First-principles data

Task: estimate the LDA on r2SCAN+rVV10 geometries result for a free-standing (100) film of 8 cation layers cut from rock salt (Fm-3m) MgO (2×2 cell, with 1 H2O taken up on each face per 35 Å² cell) (remark: not checked against measurements).
Answer: energy relative to the bulk rock salt (Fm-3m) phase and free H2O at 0 K 111.3 meV per cation